First-principles data

Within HSE, LiCu2AsS4 in I-4 is found to have a theoretical VBM–CBM gap of 1.71 eV.

Within HSE, CdGe11Se12 in Pmc21 is found to have a theoretical VBM–CBM gap of 0.24 eV.

Within HSE, CaLaAlO4 in Pnma is found to have a theoretical VBM–CBM gap of 5.31 eV.

CaGeF6 in R-3 was studied in an optimally tuned hybrid with spin-orbit coupling, where its theoretical VBM–CBM gap equals 12.53 eV.

Lu2Y2C3 in Cmmm was studied in r²SCAN+rVV10, where its theoretical VBM–CBM gap equals 0.00 eV.

Li2Ag2Zn2GeSiO8 in P-4 was studied in HSE, where its theoretical VBM–CBM gap equals 2.60 eV.

chalcopyrite GaAlAs2 was studied in an optimally tuned hybrid with spin-orbit coupling, where its theoretical VBM–CBM gap equals 2.13 eV.

MgHgO2 in P6_3/mmc was studied in HSE, where its theoretical VBM–CBM gap equals 3.19 eV.